Simulation summary

With G₀W₀@r2SCAN, we obtain for hexagonal lithium niobite (P6_3/mmc) an offset of the lowest direct bandgap above the fundamental bandgap in one-shot GW before excitonic corrections of 0.00 eV. Calculations on orthorhombic HgZn2S3 (Fdd2) with G₀W₀@r2SCAN yield an offset of the lowest direct bandgap above the fundamental bandgap in one-shot GW before excitonic corrections of 0.00 eV.